Computed values

r²SCAN run on intermetallic ZrZn2Sn (110) surface in P4/mmm finished: surface energy = 1.10 J/m2
r²SCAN run on intermetallic Ca5LaPd6 in Cmmm finished: density = 6.11 g/cm³, energy above competing phases = 12 meV/atom, cohesive energy = 3.94 eV/atom, states at Fermi level = 0.27 per eV per atom
r2SCAN+rVV10 run on BeZnGe2As4 in I-42m finished: density = 5.18 g/cm³, energy above competing phases = 14 meV/atom, cohesive energy = 3.46 eV/atom
r²SCAN run on CaAlO(BO3) in Ccc2 finished: shear modulus = 30 GPa, Young's modulus = 81 GPa
r2SCAN+rVV10 run on NaAg3TiTe4 (sodium silver titanium telluride) in P-43m finished: volume = 31.0 Å³/atom
r²SCAN run on Sr16ScRh7Ta8O48 (110) surface in I4/m finished: surface energy = 1.38 J/m2
r²SCAN run on GdCuSi2 (gadolinium copper silicide) in Cmcm finished: density = 6.75 g/cm³, energy above competing phases = 21 meV/atom, cohesive energy = 4.93 eV/atom, states at Fermi level = 0.22 per eV per atom
r²SCAN run on intermetallic LaMg2Ni in Cmcm finished: density = 4.58 g/cm³, energy above competing phases = -14 meV/atom, cohesive energy = 3.21 eV/atom, states at Fermi level = 0.61 per eV per atom
r²SCAN run on intermetallic MnFe6Co5 in Cmmm finished: volume = 11.6 Å³/atom
r²SCAN run on Ba2Zn3Si (barium zinc silicide) in Fmmm finished: shear modulus = 21 GPa, Young's modulus = 54 GPa
r2SCAN+rVV10 run on digallium pentatelluride in I4/m finished: density = 5.87 g/cm³, energy above competing phases = -15 meV/atom, cohesive energy = 2.94 eV/atom; vs measured: density = 5.85 g/cm³ (tetragonal)
r2SCAN+U run on Ca5DyFeTi5Si6O30 in P1 finished: volume = 11.5 Å³/atom
r2SCAN+U run on Rb2LiFeF6 (rubidium lithium iron fluoride) in Fm-3m finished: calculated least direct gap = 3.82 eV, calculated band gap with spin-orbit coupling = 3.82 eV
HSE06 run on Mg3CdO4 (magnesium cadmium oxide) in Pmn21 finished: calculated band gap = 3.74 eV
a hydrogen-like model (on r2SCAN's band mass) run on scandium(III) selenide in Fddd, substitutional Li impurity at the Sc site (remark: a hydrogen-like estimate) finished: defect's acceptor level, above the valence-band top = 0.01 eV, defect's deepest level, from the nearer band edge = 0.06 eV
r2SCAN+rVV10 run on Ni2VTe3 (nickel vanadium telluride) in P21/m finished: largest atomic moment = 1.24 μB, magnetisation = 0.00 T, size of the spin polarisation at Fermi level = 0.00 %
the study of adsorption in HSE06+D4 (starting from r2SCAN's structures) run on intermetallic Rb2Au3Ga2 (100) surface in P21/c finished: adsorption energy of H by HSE06+D4 = -0.33 eV, adsorption energy of CO by HSE06+D4 = -0.40 eV, adsorption energy of H less that of CO by HSE06+D4 = 0.07 eV
the study of a defect in HSE06 (with r2SCAN's lattice and size correction) run on scheelite scandium vanadate, Li interstitial finished: defect's donor level by HSE06, below the conduction-band bottom = 1.36 eV, defect's deepest level by HSE06, from the nearer band edge = 1.36 eV
r²SCAN run on TiNb4Mo3 in Pmmm finished: net moment = 0.00 μB/atom
r²SCAN run on Ca4Al2Si2O11 in C2 finished: bulk modulus = 153 GPa
r2SCAN+rVV10 run on CdInAsS in R3m finished: net moment = 0.00 μB/atom
r2SCAN+rVV10 run on Sr8As5Cl in I-4 finished: density = 4.42 g/cm³, energy above competing phases = -6 meV/atom, cohesive energy = 3.86 eV/atom
r2SCAN+rVV10 run on AgCd2InS4 (silver cadmium indium sulfide) in Pmn21, elements: metals finished: energy of the cheapest swap of two unlike atoms = 0.27 eV
r²SCAN run on Y2Mn2O7 (yttrium manganese oxide) in Fd-3m, (211) surface plane finished: adsorption energy of H on an anion = -2.45 eV